At the optB88-vdW on rev-vdW-DF2 geometries level, an ordered monolayer of the alcohol C10H5F17O (R-OH → RO* + H*, R = 1H,1H,2H,2H-perfluorodecyl, H* on a surface anion) on bare (10-10)-oriented AlN surface (3.24 molecules per nm², 1 per cell) (remark: not checked against measurements) shows an energy change per molecule on reaction of the gas with the uncoated surface (negative if energy is released) of -4.38 eV.
According to rev-vdW-DF2, an ordered monolayer of the carboxylic acid C13H26O2 (R-COOH → RCOO* + ½ H2, R = dodecyl) on clean Ni(111) (4.81 molecules per nm², 1 per cell) (remark: not checked against measurements) has an energy change per molecule on reaction of the gas with the uncoated surface (negative if energy is released) of -1.80 eV, a monolayer formation energy per unit area from the uncoated surface and the gas (negative if favourable) of -8.7 eV/nm² and a bare-substrate work function of 5.36 eV.
According to r2SCAN+rVV10 on rev-vdW-DF2 geometries, an ordered monolayer of the carboxylic acid C12H24O3 (R-COOH → RCOO* + ½ H2, R = 11-hydroxyundecyl) on bare Ag(111) (5.56 molecules per nm², 2 per cell) (remark: not checked against measurements) has an energy change per molecule on reaction of the gas with the uncoated surface (negative if energy is released) of -1.54 eV and a bare-substrate work function of 4.53 eV.
According to BEEF-vdW on rev-vdW-DF2 geometries, an ordered monolayer of the phosphonic acid C10H6F17O3P (R-PO(OH)2 → RPO3* + H2, R = 1H,1H,2H,2H-perfluorodecyl) on clean Ta(110) (2.61 molecules per nm², 1 per cell) (remark: not checked against measurements) has an energy change per molecule on reaction of the gas with the uncoated surface (negative if energy is released) of -4.33 eV and a bare-substrate work function of 5.01 eV.
According to optB88-vdW on rev-vdW-DF2 geometries, an ordered monolayer of C6H6O (R-OH → RO* + H*, R = phenyl, H* on a surface anion) on bare RuO2(110) (5.1 molecules per nm², 2 per cell) (remark: not checked against measurements; r2SCAN+rVV10's magnetism here may be an artefact; without spin, though the layer may be magnetic) has an energy change per molecule on reaction of the gas with the uncoated surface (negative if energy is released) of -1.95 eV.
At the rev-vdW-DF2 level, an ordered monolayer of the amine C6H7N (R-NH2 → RNH2*, R = phenyl) on theta-TaN(0001) terminated by Ta (4.48 molecules per nm², 2 per cell) (remark: not checked against measurements; the uncoated surface has a lower, rebuilt form; a ring has leant over, and binds through its carbons) shows an energy change per molecule on reaction of the gas with the uncoated surface (negative if energy is released) of -2.25 eV and a monolayer formation energy per unit area from the uncoated surface and the gas (negative if favourable) of -10.1 eV/nm².
According to r2SCAN+rVV10 on rev-vdW-DF2 geometries, an ordered monolayer of the carboxylic acid C7H6O2 (R-COOH → RCOO* + ½ H2, R = phenyl) on clean Rh(111) (4.02 molecules per nm², 2 per cell) (remark: not checked against measurements) has an energy change per molecule on reaction of the gas with the uncoated surface (negative if energy is released) of -1.42 eV and a bare-substrate work function of 5.25 eV.
At the BEEF-vdW on rev-vdW-DF2 geometries level, an ordered monolayer of the carboxylic acid C9H18O2 (R-COOH → RCOO* + ½ H2, R = octyl) on clean Al(111) (4.15 molecules per nm², 2 per cell) (remark: not checked against measurements; a thicker slab binds a little more weakly) shows an energy change per molecule on reaction of the gas with the uncoated surface (negative if energy is released) of -2.17 eV.